Simulation summary

formula	functional	remark	shortest bond from adsorbate Ir to surface Ir [Å]	shortest interfacial C–Ir bond, adsorbate C to surface Ir [Å]	length of the longest C-C bond within the adsorbed species [Å]	d_max(Ir-C) within the adsorbate [Å]	d_max(C-O) within the adsorbate [Å]
IrCp(CO)2 adsorbed on Ir(211)	rev-vdW-DF2	a pose with a barely broken bond is lower; some starts fell apart, so it may be short-lived	2.67	2.03	1.52	2.27	1.18